Simulation summary

| Crystal | Symmetry | System | Theory | Nearest-neighbour distance of Si in the bulk, charge state +1 [Å] | Löwdin charge of Si in the bulk, charge state +1 [e] |
|---|---|---|---|---|---|
| InP | F-43m | Si on In's site at the P core of the perfect 60° dislocation, Burgers vector 1/2⟨110⟩, line along ⟨110⟩, glide plane (111), core structure: glide set, with a 5/7 ring and a single period, one defect per 16.7 Å of line | r²SCAN | 2.31 | 0.48 |